DFT results

VFeAu4 (space group Cmmm) was studied in DFT (PBEsol) (remark: doubtful), where its bulk modulus K equals 166 GPa.